Simulation summary

DFT (r2SCAN) run on ordered BeTe0.75Se0.25 (space group P-4m2) finished: nearest neighbours (Be–Se) = 2.31 Å, nearest neighbours (Be–Te) = 2.43 Å
r2SCAN+U run on Sr2Ni(SeO3)3 (space group P-1) finished: nearest neighbours (Se–O) = 1.68 Å, nearest neighbours (Ni–O) = 2.03 Å, nearest neighbours (Sr–O) = 2.50 Å
DFT (r2SCAN) run on CeB2C (space group R-3m) finished: nearest neighbours (B–C) = 1.49 Å, nearest neighbours (Ce–C) = 2.52 Å
DFT (r2SCAN) run on Y2CuAuO4 (space group P-6m2) finished: nearest neighbours (Cu–O) = 1.81 Å, nearest neighbours (Au–O) = 2.02 Å, nearest neighbours (Y–O) = 2.28 Å
r2SCAN+rVV10 run on RbLaS2 (space group R-3m) finished: nearest neighbours (La–S) = 2.91 Å, nearest neighbours (Rb–S) = 3.36 Å
DFT (r2SCAN) run on NaCdVO4 (space group Cmcm) finished: nearest neighbours (V–O) = 1.68 Å, nearest neighbours (Cd–O) = 2.25 Å, nearest neighbours (Na–O) = 2.26 Å
DFT (r2SCAN) run on Li2GeF6 (lithium hexafluorogermanate) (space group P42/mnm) finished: nearest neighbours (Ge–F) = 1.80 Å, nearest neighbours (Li–F) = 2.00 Å
DFT (r2SCAN) run on Ba2MoO5 (space group Pna21) finished: nearest neighbours (Mo–O) = 1.79 Å, nearest neighbours (Ba–O) = 2.63 Å
DFT (r2SCAN) run on alpha-alane finished: nearest neighbours (Al–H) = 1.71 Å
DFT (r2SCAN) run on Sr2BN2Br (space group R-3m) finished: nearest neighbours (B–N) = 1.34 Å, nearest neighbours (Sr–N) = 2.52 Å, nearest neighbours (Sr–Br) = 3.29 Å
r2SCAN+rVV10 run on MgBr2 (space group P-3m1) finished: nearest neighbours (Mg–Br) = 2.67 Å
r2SCAN+U run on Ba2VO4 (space group I4/mmm) finished: nearest neighbours (V–O) = 1.88 Å, nearest neighbours (Ba–O) = 2.73 Å
DFT (r2SCAN) run on Ba6Co2ON6 (space group R-3) finished: nearest neighbours (Co–N) = 1.72 Å, nearest neighbours (Ba–O) = 2.69 Å
DFT (r2SCAN) run on Ag2AlF5 (space group Immm) finished: nearest neighbours (Al–F) = 1.79 Å, nearest neighbours (Ag–F) = 2.42 Å
r2SCAN+rVV10 run on cubic cesium cadmium chloride (space group Pm-3m) finished: nearest neighbours (Cd–Cl) = 2.61 Å, nearest neighbours (Cs–Cl) = 3.69 Å
DFT (r2SCAN) run on Rb2BaCr2O8 (space group R-3m) finished: nearest neighbours (Cr–O) = 1.63 Å, nearest neighbours (Ba–O) = 2.75 Å, nearest neighbours (Rb–O) = 2.87 Å